First-principles data

alpha-Al2O3, arsenic atom occupying an oxygen lattice site, charge 0, spin 1/2, about C2 symmetry, nucleus: Al with 5 O at 1.76 to 2.17 Å and 1 As at 2.15 Å, 2.15 Å from the atom with the most spin, mean of 2 alike / HSE06 / aluminum-27 nuclear quadrupole coupling eQV_zz/h: -18.8 MHz / electric field gradient asymmetry parameter: 0.31 / net unpaired spin inside the atomic Voronoi polyhedron: 0.004 electrons / s contribution to the site's PAW-sphere spin magnetisation: -0.003 electrons / spin-up minus spin-down p occupation in the atom's PAW sphere: -0.003 electrons / d contribution to the site's PAW-sphere spin magnetisation: 0.001 electrons
wurtzite AlN in P6_3mc, No. 186, complex of a hydrogen interstitial defect and a nitrogen self-interstitial, charge -1, spin 1/2, about Cs symmetry, nucleus: Al with 5 N at 1.92 to 1.99 Å, 1.94 Å from the atom with the most spin, mean of 2 alike / HSE06 (remark: this charge is never the stable one) / aluminum-27 nuclear quadrupole coupling eQV_zz/h: 4.07 MHz / electric field gradient asymmetry parameter: 0.70 / net unpaired spin inside the atomic Voronoi polyhedron: 0.003 electrons / s contribution to the site's PAW-sphere spin magnetisation: -0.003 electrons / spin-up minus spin-down p occupation in the atom's PAW sphere: 0.001 electrons / d contribution to the site's PAW-sphere spin magnetisation: 0.006 electrons